Q: What does r²SCAN give for hexagonal SnCuTb$_{3}$Se$_{7}$ (P6$_{3}$)?
A: The electron mass (in the ab plane) is 0.97 m_e and the electron mass (along c) is 0.30 m_e.

Task: estimate the r²SCAN result for monoclinic Gd$_{5}$O$_{10}$Se$_{2}$Cl$_{3}$ (C2/m).
Answer: electron mass (along b) 3.1 m_e and electron mass (at 19° from the normal to the bc plane) 32 m_e

Q: What does r²SCAN+rVV10 give for monoclinic Th$_{2}$MnSe$_{5}$ (C2/c)?
A: The electron mass (along b) is 1.5 m_e, the electron mass (along c) is 2.8 m_e and the electron mass (normal to the bc plane) is 12 m_e.

Q: What does r²SCAN+rVV10 give for triclinic Te$_{17}$Se$_{12}$ (P1)?
A: The electron mass (at 20° from the normal to the ac plane) is 1.2 m_e, the electron mass (at 6° from c) is 1.7 m_e and the electron mass (at 19° from a) is 3.9 m_e.

Q: What does r²SCAN give for monoclinic V$_{4}$Nb$_{3}$TaO$_{20}$ (Pm)?
A: The electron mass (at 8° from a) is 0.70 m_e, the electron mass (at 8° from the normal to the ab plane) is 0.84 m_e and the electron mass (along b) is 0.88 m_e.

Q: What does r²SCAN+rVV10 give for monoclinic C$_{12}$H$_{12}$N$_{4}$S$_{2}$ (P2$_{1}$/c)?
A: The electron mass (at 6° from a) is 1.9 m_e, the electron mass (along b) is 2.1 m_e and the electron mass (at 6° from the normal to the ab plane) is 6.8 m_e.

Task: estimate the r²SCAN+rVV10 result for monoclinic C$_{9}$H$_{7}$Br$_{2}$NO$_{2}$ (Cc).
Answer: electron mass (along b) 2.2 m_e, electron mass (at 16° from c) 15 m_e and electron mass (at 16° from the normal to the bc plane) 40 m_e

Task: estimate the r²SCAN result for monoclinic Ga$_{3}$LaCaOS$_{6}$ (P2$_{1}$).
Answer: electron mass (at 23° from a) 0.76 m_e, electron mass (along b) 0.90 m_e and electron mass (at 10° from [101]) 1.2 m_e

Task: estimate the r²SCAN+rVV10 result for KLiCu₂Cl₄ (I222, #23).
Answer: electron mass (along a) 0.54 m_e, electron mass (along b) 0.59 m_e and electron mass (along c) 0.93 m_e

Q: What does r²SCAN+rVV10 give for rhombohedral HgMgTe$_{2}$ (R3m)?
A: The electron mass (in the ab plane) is 0.063 m_e and the electron mass (along c) is 0.12 m_e.

Task: estimate the r²SCAN+U result for monoclinic NiPbSi$_{2}$O$_{6}$ (C2/c).
Answer: electron mass (along b) 13 m_e and electron mass (at 5° from a) 23 m_e

Q: What does r²SCAN give for SrMgZn2F8 (Cmmm)?
A: The electron mass (along c) is 0.50 m_e, the electron mass (along a) is 0.53 m_e and the electron mass (along b) is 0.59 m_e.

Task: estimate the r²SCAN result for orthorhombic zinc monoantimonide.
Answer: electron mass (along c) 0.15 m_e, electron mass (along b) 0.15 m_e and electron mass (along a) 0.18 m_e
Experiment gives it an electron mass of 0.15 m_e (300 K).

Task: estimate the r²SCAN+rVV10 result for Rb₄Ce₃BiS₈ (#166).
Answer: electron mass (in the ab plane) 8.3 m_e and electron mass (along c) 30 m_e

Q: What does r²SCAN+rVV10 give for rhombohedral Pb$_{2}$NaKBr$_{6}$ (R3)?
A: The electron mass (in the ab plane) is 1.0 m_e and the electron mass (along c) is 0.69 m_e.

Task: estimate the r²SCAN result for tetragonal GaNi$_{2}$Hf$_{2}$Sb (I$\bar{4}$2d).
Answer: electron mass (in the ab plane) 0.51 m_e and electron mass (along c) 1.0 m_e